First-principles data

Pb2CdS2Se (P3m1), neutral Se_S (next to 3 Cd and 3 Pb), 24-atom cell, from the pure elements
functional: r²SCAN
remark: doubtful: it includes the strain energy of another functional's geometry
formation energy: 0.01 eV

Ga5AlAs6 (P3m1), neutral As_Ga (site 3 of 5), 36-atom cell, from the pure elements
functional: r²SCAN
remark: doubtful: it includes the strain energy of another functional's geometry
formation energy: 2.32 eV

TiSn2S3Se3 (P3m1), neutral S-on-Sn antisite (site 1 of 2), 36-atom cell, from the pure elements
functional: PBE+D3(BJ)
formation energy: 2.15 eV

InGa2Al3N6 (Pm), neutral N_Al (site 3 of 3), 24-atom cell, from the pure elements
functional: LDA
remark: doubtful: it includes the strain energy of another functional's geometry
formation energy: 8.58 eV

NaCdSb (Pnma), neutral Cd_Na, 24-atom cell, from the pure elements
functional: PBEsol
formation energy: 1.48 eV

orthorhombic MgSiN2 (Pna21), neutral Si interstitial, 32-atom cell, from the pure elements
functional: LDA
remark: doubtful: it includes the strain energy of another functional's geometry
formation energy: 8.00 eV

SiCO4 (P2), neutral Va_O (site 3 of 6), 36-atom cell, from the pure elements
functional: r²SCAN
remark: doubtful: it includes the strain energy of another functional's geometry
formation energy: 5.24 eV

chalcopyrite silver aluminium diselenide (I-42d), neutral Se_i, 32-atom cell, from the pure elements
functional: PBEsol
formation energy: 1.58 eV

PbSiGe2 (P3m1), neutral Si_Ge (next to 1 Pb and 3 Si), 32-atom cell, from the pure elements
functional: PET-OMat-S (machine-learned potential)
formation energy: 0.26 eV

ordered CdS0.75Se0.25 (P3m1), neutral Va_S (site 1 of 3), 32-atom cell, from the pure elements
functional: PBE
formation energy: 2.69 eV

ordered Hf0.5Zr0.5Se2 (P-3m1), neutral Va_Zr, 36-atom cell, from the pure elements
functional: PBE+D3(BJ)
formation energy: 7.39 eV

HfSeTe, neutral Te_Se in a sheet, under +4.8% of biaxial strain in its plane, 36-atom cell, from the pure elements
functional: PBE
formation energy: 0.66 eV

AlGa2P3 (I-4m2), neutral Va_P (next to 2 Al and 2 Ga), 30-atom cell, from the pure elements
functional: SevenNet-0 (machine-learned potential)
formation energy: 3.07 eV

MoVS2Te2 (P3m1), neutral Mo_V, 24-atom cell, from the pure elements
functional: PBE+D3(BJ)
formation energy: 0.38 eV

TiSiC2 (P63mc), neutral C_Si, 32-atom cell, from the pure elements
functional: PET-OMat-S+D3(BJ) (machine-learned potential)
formation energy: 4.68 eV

W2AuAl5 (P4/mmm), neutral Al-on-W antisite (next to 8 Al and 4 Au), 32-atom cell, from the pure elements
functional: PBE
formation energy: 0.13 eV

GeSi3C3Sn (P3m1), neutral Sn_i, 32-atom cell, from the pure elements
functional: vdW-DF
remark: doubtful: it includes the strain energy of another functional's geometry
formation energy: 5.55 eV

Mo2SBr2 (Cmcm), neutral O_i, 30-atom cell, from the pure elements
functional: rVV10
formation energy: 0.44 eV

ordered Hf0.75Zr0.25O2 (P-42m), neutral Va_Zr, 48-atom cell, from the pure elements
functional: r2SCAN+rVV10
formation energy: 15.09 eV

TiMoCo6 (P-6m2), neutral Co vacancy (site 1 of 2), 24-atom cell, from the pure elements
functional: SevenNet-l3i5 (machine-learned potential)
formation energy: 1.26 eV

TaWSSe3 (P3m1), neutral S_W, 24-atom cell, from the pure elements
functional: PBE+D3(BJ)
formation energy: 5.15 eV

ZrTi2N3 (P2/m), neutral Ti vacancy (site 3 of 3), 24-atom cell, from the pure elements
functional: MACE-MPA-0 (machine-learned potential)
formation energy: 3.94 eV

hexagonal WSi2 (P6222), neutral W vacancy, 27-atom cell, W-rich
functional: r²SCAN
formation energy: 2.22 eV

C15 CaAl2, neutral Va_Ca, 24-atom cell, Al-rich
functional: revTPSS
remark: doubtful: it includes the strain energy of another functional's geometry
formation energy: 1.50 eV

Pd3Li3Al2 (Pmm2), neutral O_i, 32-atom cell, from the pure elements
functional: r²SCAN
remark: doubtful: it includes the strain energy of another functional's geometry
formation energy: -4.95 eV

ordered Ta0.5Nb0.5VO5 (Pm), neutral Va_V (8-fold site), 28-atom cell, from the pure elements
functional: PBE
remark: doubtful
formation energy: 9.53 eV

Ge2SiN4 (Cc), neutral Va_N (site 2 of 4), 28-atom cell, from the pure elements
functional: SevenNet-l3i5 (machine-learned potential)
formation energy: 2.49 eV

NaMgBO3 (C2/c), neutral Va_Na, 36-atom cell, from the pure elements
functional: PBEsol
formation energy: 3.52 eV

L12 Pt3Ni (Pm-3m), neutral Ni vacancy, 32-atom cell, Pt-rich
functional: SevenNet-l3i5 (machine-learned potential)
formation energy: 0.53 eV

TaVC2 (P4/mmm), neutral N_i, 32-atom cell, from the pure elements
functional: r²SCAN
formation energy: 4.01 eV

SrCaIr3O8 (R3m), neutral Ca_Ir, 26-atom cell, from the pure elements
functional: BLYP
remark: doubtful: it includes the strain energy of another functional's geometry
formation energy: -3.95 eV

Pt3TeSSe4 (Cm), neutral Te_Pt (next to 2 S and 4 Se), 27-atom cell, from the pure elements
functional: PET-OMat-S (machine-learned potential)
remark: doubtful: it includes the strain energy of another functional's geometry
formation energy: 1.80 eV